Calculated properties

hexagonal PtAu₃ [P6̄m2] was studied in optB88-vdW, where its density of states within about 0.2 eV of the Fermi level equals 0.393 states/eV per atom and its mean Fermi velocity equals 8.902 10⁵ m/s.